DD-RSH-CAM run on K3AlP2 in P-1, Al on P's site, site 2i at 0.5 0.83 0.32 finished: (1+/0) level relative to the valence band maximum = 0.42 eV, (1+/0) level's depth below the conduction band minimum = 1.49 eV, (0/1-) level relative to the valence band maximum = 1.16 eV, (0/1-) level's depth below the conduction band minimum = 0.75 eV